{"formula": "alpha-aluminium oxide", "sg": "No. 167", "case": "point defect V_{O}, μ_tot(q = 0) = 0 μB, μ_tot(q = -1) = 1 μB", "xc": "HSE06", "remark": "one charge is never the lowest (negative U); such energies were too low in their lab check", "E_opt (vertical), electron photoionization to the conduction band from charge -1 [eV]": 2.08, "vertical transition energy for radiative hole capture, initial charge state -1 [eV]": 6.03}
{"formula": "c-elemental silicon", "case": "point defect Tl_{Si}, charge 0, spin 1/2, about C3v symmetry, nucleus: Si with 3 Si at 2.32 to 2.35 Å and 1 Tl at 2.53 Å, 4.14 Å from the atom with the most spin, mean of 3 alike", "xc": "PBEsol on HSE06 geometries", "remark": "probably depends on the cell's size", "integrated spin magnetization in the atom's Voronoi volume [electrons]": 0.019}
{"formula": "the gas-phase dissociation Hf(OtBu)4⁻ → Hf(OtBu)3⁻ + OtBu", "xc": "ωB97M-V//ωB97X-D3(BJ)", "remark": "not checked against measurements; the ion is at best metastable", "dissociation energy D_0 [eV]": 4.31}
{"formula": "F_ad on the Al/Co-terminated (110) facet of CoAl", "xc": "rev-vdW-DF2", "shortest F-Al distance (adsorbate F, surface Al) [Å]": 1.79, "shortest F-Co distance (adsorbate F, surface Co) [Å]": 2.11}
{"formula": "HfZrO4", "sg": "Pc", "case": "F on O's site next to interstitial H, polar orthorhombic phase, Hf and Zr in alternate (001) planes, charge +1, spin 1/2, on the O site with 1 Hf and 2 Zr at a mean 2.11 Å, about C1 symmetry, nucleus: Zr with 7 O at 2.07 to 2.21 Å, 3.34 Å from the atom with the most spin", "xc": "r2SCAN on HSE06 geometries", "remark": "not checked against measurements; this charge is never the stable one", "⁹¹Zr quadrupole coupling constant CQ [MHz]": 14.7}
{"formula": "BMe3 adsorbed on fluorinated monoclinic HfO2(-111), with 18.3 F per nm²", "case": "coverage 0.76 per nm², intact", "xc": "RPBE-D3//r2SCAN+rVV10", "remark": "not checked against measurements; the surface is metastable, as it has a lower form", "binding energy to the surface (negative if bound) [eV]": -0.33}
{"formula": "reaction Ru(C2H5)Cp(CO)* → Ru(C2H5)(CO)* + (Cp)* on Ru(10-11)", "xc": "harmonic transition-state theory on optB88-vdW//rev-vdW-DF2", "remark": "the same calculation in rev-vdW-DF2 missed its lab check on barriers; the barrier may be far too high, as the path may not begin at the reactant's lowest pose; the path may not begin at the reactant's pose", "log10 of the backward rate constant in site⁻¹ s⁻¹ at 300 °C and unit coverages": 1.6}
{"formula": "gas-phase reaction SnCl3(NHiPr) → SnCl3(NH2) + propene", "xc": "PBE0-D3(BJ)", "imaginary frequency of the transition state (absolute value) [cm^-1]": 1212, "internuclear distance of the partially broken C-H bond in the activated complex [Å]": 1.676, "internuclear distance of the partially broken N-C bond in the activated complex [Å]": 1.557, "length of the incipient N-H bond at the first-order saddle point [Å]": 1.155}
{"formula": "otherwise H-covered (0001) surface of 4H-SiC", "case": "reaction SiH3Cl(g) → SiH3* + Cl* (dissociative adsorption) at two neighbouring top atoms (bare Si and bare Si), 0.98 nm² supercell", "xc": "HSE06-D3(BJ)//r2SCAN+rVV10", "remark": "r2SCAN+rVV10 missed its lab check on barriers; a spin crossing wasn't calculated; its electronic state is in doubt", "Ea (relative to the adsorbed state) [eV]": 0.21, "apparent activation energy (TS relative to the separated reactants) [eV]": -0.19, "reverse barrier [eV]": 3.40, "overall reaction barrier, maximum energy rise from any state to a subsequent state [eV]": 0.21}
{"formula": "reaction Ti(C6H6)2(g) + 3 Al(C2H5)3(g) → Al3Ti(s) + 2 C6H6(g) + 9 C2H4(g) + 9/2 H2(g)", "xc": "CCSD(T) with measured sublimation enthalpies and rev-vdW-DF2's formation energy of the solid", "reaction enthalpy ΔH at T = 298 K [eV]": 5.44}
{"formula": "O_i in a-In-Ga-Zn-O (In:Ga:Zn = 2:1:1)", "case": "εF at the CBM, chemical potential from ½O₂, site with a peroxo group for q = 0, binding Ga (2.09 Å) and In (2.29 Å) through one O, and two In (2.18, 2.19 Å) through the other", "xc": "HSE06 (relaxed in HSE06)", "remark": "a learned potential made the glass; not checked against measurements, and a related check on crystals missed; one site in one model", "formation energy in charge state 0 [eV]": 0.85, "formation energy in charge state -1 [eV]": 0.30, "formation energy in charge state -2 [eV]": -0.78}
{"formula": "Zr substituting for one Al atom in the top layer of Al/Ir-terminated IrAl(110)", "xc": "rev-vdW-DF2", "remark": "this method missed its lab check on pure metals", "Zr_Al defect formation energy with chemical potentials from solid Zr and solid Al [eV]": -0.34, "segregation energy relative to the equivalent site 4.4 Å below the surface (negative if this site is favored) [eV]": -0.97}
{"formula": "diamond-cubic Ge", "sg": "Fd-3m", "case": "interstitial H, in its lowest form at each charge", "xc": "HSE06", "relaxation volume ΔV_rel of the -1 charge state, Fermi energy at the valence band edge [Å³]": 4.4, "relaxation volume for q = -1, EF at the CBM [Å³]": -3.8, "strain derivative of the defect formation energy, dE_f/dε, for biaxial tension in the (001) plane, q = -1, EF at the VBM [meV/%]": -26, "lowest slope of formation energy vs. tensile strain among defect orientations, uniaxial stress along [110], charge -1, Fermi level at the valence band maximum [meV/%]": -13, "maximum strain derivative of the defect formation energy over orientations, uniaxial tension along [110], charge state -1, Fermi level at the VBM [meV/%]": -12}
{"formula": "bare W(110)", "case": "reaction Hf(NMe2)4 → C8H23HfN4* + H* (by C-H scission; Hf(NMe2)4 = tetrakis(dimethylamido)hafnium) at a full inhibitor layer of (diethylamino)trimethylsilane (bound by SiMe3(NEt2) → SiC7H18N* + ½ H2; 2.0 per nm²), 1.48 nm² cell", "xc": "r2SCAN+rVV10", "remark": "an unconfirmed saddle; the inhibitors move aside, over an unknown barrier", "q_Bader of the reacting C atom at the transition state [e]": 0.24, "q_Bader of the reacting H atom at the transition state [e]": -0.23}
{"formula": "hydroxylated MgO(111), with 13.1 bridging OH per nm²", "case": "band of the symmetric Si-C stretch of CH3 bonded to Si (one mode per cell) at the reacting site after the step O-H* + SiMe3(NMe2) → O-SiMe3* + HNMe2, 0.9 nm² surface cell", "xc": "r2SCAN+rVV10", "remark": "the product may have lower forms", "bond length averaged over the stretching bonds [Å]": 1.890, "longitudinal Cartesian force constant between the bonded atoms [eV/Å²]": 13.3}
{"formula": "wurtzite AlN with In on 25% of the cation sites", "case": "stress-free, one quasi-random Al36In12N48 cell, uniform polarization reversal through the layered hexagonal structure", "xc": "LDA", "remark": "the same calculation in r2SCAN+rVV10 missed its lab check; real films switch at far lower fields", "intrinsic coercive field for forward switching, from the steepest slope of the energy path [MV/cm]": 34.4, "intrinsic coercive field from the maximum slope of the switching path, backward [MV/cm]": 34.1}
{"formula": "free pair of neutral silicon and ruthenium atoms", "case": "spin-polarized (unrestricted), lowest state found", "xc": "scalar-relativistic Hartree-Fock", "remark": "unlike r2SCAN's", "Nα − Nβ at R = 0.4 Å": 2, "Nα − Nβ at R = 0.45 Å": 2, "Nα − Nβ at R = 1 Å": 2, "Nα − Nβ at R = 1.3 Å": 2, "Nα − Nβ at R = 1.4 Å": 2}
{"formula": "amorphous In-Ga-Zn oxide (In:Ga:Zn = 4:2:3)", "case": "O atom (neighbours Ga at 1.89 Å (which has 4 O), Ga at 2.11 Å (5 O), In at 2.16 Å (5 O), Zn at 2.17 Å (4 O); 1.68 Å from the defect) at an O vacancy (charge +2; the missing O was bonded to 1 In, 1 Ga and 1 Zn; nearest metals Zn at 2.0 Å, Ga at 2.5 Å, In at 2.5 Å, Zn at 3.2 Å and Ga at 3.6 Å), 1 eV broadening, energy scale calibrated to ZnO's measured peak", "xc": "r2SCAN with a full core hole", "remark": "not checked against measurements; a learned potential made the glass", "σ_peak (O K-edge absorption, 1st of 2 peaks) [Mb]": 1.60, "oxygen K-edge photoabsorption cross section at peak 2 of 2 [Mb]": 0.82}
{"formula": "the reaction Co(PF3)3* → Co(PF3)2* + PF3* on Si-terminated CoSi2(111)", "xc": "optB88-vdW//rev-vdW-DF2", "remark": "the same calculation in rev-vdW-DF2 missed its lab check; no saddle, as the path falls straight to the products", "barrier along the proposed path, relative to the adsorbed reactant [eV]": 0.47}
{"formula": "V_O filled by one H in low-density amorphous InGaZnO₄ (mass density 5.24 g/cm³)", "xc": "HSE06 (relaxed in HSE06)", "remark": "a learned potential made the glass; not checked against measurements; leaves out levels buried in the valence band; some of its traps are shallow in r2SCAN, and may ionise in a larger cell", "σ_sites of the occupied KS defect level, charge -1 [eV]": 0.33}
{"formula": "gaseous Ni(CO)2(py)", "case": "name: dicarbonyl(pyridine)nickel", "xc": "binary-encounter-Bethe (BEB) theory on Hartree-Fock orbitals with an ωB97M-V threshold", "remark": "not checked against measurements; its ionization threshold is unsure; Hartree-Fock's electronic state may differ from DFT's", "total electron-impact ionization cross section Q_ion(8 eV) [Å²]": 0.144, "total electron-impact ionization cross section Q_ion(10 eV) [Å²]": 0.366, "total electron-impact ionization cross section Q_ion(12 eV) [Å²]": 0.956, "total electron-impact ionization cross section Q_ion(15 eV) [Å²]": 2.14, "total electron-impact ionization cross section Q_ion(20 eV) [Å²]": 5.14, "total electron-impact ionization cross section Q_ion(30 eV) [Å²]": 11.0}
{"formula": "alpha-quartz silicon(IV) oxide", "sg": "No. 154", "case": "(P_{Si} + Fᵢ) complex, charge +1, spin 1/2, about C1 symmetry, nucleus: F with 1 Si at 1.64 Å, part of the defect, 3.49 Å from the atom with the most spin", "xc": "DD-PBE0 on HSE06 geometries", "remark": "HSE06, which gave the structure, may spread the hole too far", "¹⁹F isotropic hfc constant [MHz]": -3.26, "axial component b of the fluorine-19 hyperfine interaction (A∥ = a_iso + 2b) [MHz]": 5.27, "integrated spin magnetization in the atom's Voronoi volume [electrons]": 0.002}
{"formula": "free pair of neutral indium and lutetium atoms", "case": "spin-polarized (unrestricted), lowest state found", "xc": "scalar-relativistic ωB97M-V", "remark": "unlike r2SCAN's", "Nα − Nβ at R = 0.6 Å": 4, "Nα − Nβ at R = 1.1 Å": 2, "Nα − Nβ at R = 1.4 Å": 2}
{"formula": "free pair of neutral gold and bismuth atoms", "case": "lowest state found, referenced to the free atoms", "xc": "scalar-relativistic CCSD(T)", "remark": "not checked against measurements", "energy relative to the separated atoms at R = 0.9 Å [eV]": 655.9, "energy relative to the separated atoms at R = 1 Å [eV]": 413.8, "energy relative to the separated atoms at R = 1.1 Å [eV]": 266.3}
{"formula": "gas-phase reaction H2O + cyclo[NHSiH2NHSiH2] → NH2SiH2NHSiH2OH", "case": "second reactant: a molecular model of a silazane ring of two Si; surface modeled: silicon nitride", "xc": "PBE0-D3(BJ)//ωB97X-D3(BJ)", "remark": "not checked against measurements; a structure keeps a stray imaginary mode", "heat of reaction ΔH at 298 K [kJ/mol]": -131.8}
{"formula": "hydroxylated anatase TiO2(001), with 4.7 terminal OH per nm²", "case": "etch step HF(g) → F (on 1 Ti) + H (on 1 O) (HF splitting its H-F bond, starting over Ti and O), 1.28 nm² cell", "xc": "r2SCAN+rVV10", "difference in zero-point energy between the transition state and the adsorbed state (TS minus adsorbed) [eV]": -0.08, "difference in zero-point vibrational energy between the transition state and the separated reactants [eV]": -0.02, "zero-point energy change upon adsorption prior to reaction [eV]": 0.06, "zero-point energy correction to the reaction energy, from separated reactants to product [eV]": 0.08}
{"formula": "Si₃N₄ in non-crystalline form", "case": "reaction Si-N + HCl → Si-Cl + H-N of one molecule with one Si-N bond, one bond selected for low product energy, r = 1.66 Å, CN(attacked Si) = 4 N, CN(leaving N) = 3 Si, angles to the bond at the leaving atom 113° and 121°", "xc": "r2SCAN+rVV10", "remark": "this method missed its lab check on reaction energies; a learned potential made the glass; other bonds change too; the molecule splits at another bond first; the attacked bond doesn't fully break", "reaction Gibbs energy at 25 °C and 1 bar partial pressure of each gas [eV]": 0.51, "reaction Gibbs energy at 400 °C and 1 bar partial pressure of each gas [eV]": 1.14, "reaction Gibbs energy at 900 °C and 1 bar partial pressure of each gas [eV]": 1.95}
{"formula": "hydrogen-terminated (100) surface of Si₀.₅Ge₀.₅ in the 2×1 reconstruction, each dimer atom singly capped, following adsorption of 1.6 oxygen atoms per square nanometer", "case": "removal of one surface atom as SiO(g), 1.23 nm² supercell", "xc": "HSE06//r2SCAN+rVV10", "remark": "not checked against measurements; a rebuilt layer, which a real surface needn't reach; an upper bound; one random arrangement of the alloy", "minimum removal energy over the sites sampled, any ligands coming from the surface [eV]": 4.45}
{"formula": "the gas-phase dissociation ZrCl2(OMe) → ZrCl(OMe) + Cl", "xc": "r2SCAN-D4//ωB97X-D3(BJ)", "remark": "not checked against measurements; a ground state's spin is unsure", "bond dissociation energy D_0 [eV]": 5.39}
{"formula": "aqueous cleavage of the Ge-O bond of Ge(OH)3-OSiH3 (a cluster model of SiGe's oxide) by HO2⁻ (keeping its O-O bond)", "case": "1 M etchant, 3 more waters treated explicitly, associative channel", "xc": "ωB97M-V/SMD//B3LYP-D4", "remark": "this method missed its lab check", "Gibbs free energy barrier at 25 °C (largest rise from the reactants or any preceding minimum) [kJ/mol]": 45.5, "log10 of the reaction rate per bond in 1/s from the Eyring equation at 25 °C with 1 M etchant": 4.8, "decimal logarithm of the second-order Eyring rate coefficient per bond in dm³ mol⁻¹ s⁻¹ at 25 °C and infinite dilution": 8.9}
{"formula": "free pair of neutral fluorine and cadmium atoms", "case": "μ < 0 if Cd is δ−, lowest-energy electronic solution found", "xc": "scalar-relativistic r2SCAN", "dipole moment at a separation of 0.5 Å [D]": -0.81, "dipole moment at a separation of 0.6 Å [D]": -1.16, "dipole moment at a separation of 0.7 Å [D]": -1.66, "dipole moment at a separation of 0.8 Å [D]": -1.89, "dipole moment at a separation of 0.9 Å [D]": -1.81, "dipole moment at a separation of 1 Å [D]": -1.48}
{"formula": "a shorted capacitor of polar (Pca21) Hf0.5Zr0.5O2 (001) between W(110) electrodes", "case": "6 cation planes thick, ordered alloy, bcc W strained to fit the film, abrupt single-domain model, polarization counted from cubic fluorite", "xc": "RPBE on r2SCAN+rVV10 geometries", "remark": "the same calculation in r2SCAN+rVV10 missed its lab check; the film is so thin that its interfaces distort its middle; includes any change in the interface's bonding", "n-type Schottky barrier for P away from the electrode relative to P toward it [eV]": -0.23}